amorphous InGaZnO4 with a low mass density of 5.24 g cm⁻³, O atom (neighbours Ga at 1.80 Å (which has 3 O), Zn at 1.93 Å (4 O), Zn at 1.95 Å (4 O); 2.88 Å from the defect) at an O vacancy holding two H (charge 0; as two H on metals; the missing O was bonded to 2 Ga and 1 Zn; nearest metals Ga at 1.7 Å, Ga at 1.9 Å, Zn at 3.4 Å, In at 3.9 Å and Ga at 4.1 Å)
functional: LAK on r2SCAN geometries
remark: such values missed their lab check; a learned potential made the glass
quadrupole coupling C_Q of ¹⁷O: -4.64 MHz
field-gradient asymmetry η: 0.81